2×1 reconstruction of the clean Si(001) surface, reaction NH3(g) → NH2* + H* (dissociative adsorption) at neighbouring atoms of two dimers in one row (bare Si and bare Si), cell cross-section 2.36 nm² parallel to the surface by r2SCAN+rVV10 => d(N–Si) at the TS (bond formed) 1.83 Å, d(H–Si) at the TS (bond formed) 1.79 Å, d(N–H) at the TS (bond cleaved) 1.48 Å, lower limit of the transition-state imaginary frequency 1268 cm⁻¹